Crystal, Symmetry, System, Functional, Remark, Result
Sn3SSe5, -, "neutral vacant Se site (site 2 of 5) in a sheet, cell size N_atoms = 27", DFT (PBE), doubtful, electron affinity 4.74 eV
Rh3Te2(1 0 0) slab, "Cmcm, orthorhombic", 5.5 Å thin film, DFT (PBEsol), -, mean distance to the nearest neighbour 2.581 Å; distance between the film's outermost nuclei 4.019 Å; shortest distance between two atoms 2.539 Å
Sn2SeTe, R-3m, "(11-20) surface, 6.5 Å film", r2SCAN meta-GGA, -, surface energy 0.46 J/m2
WSTe, "R3m, rhombohedral", "two-dimensional crystal, 2 monolayers", HSEsol, -, calculated band gap 0.58 eV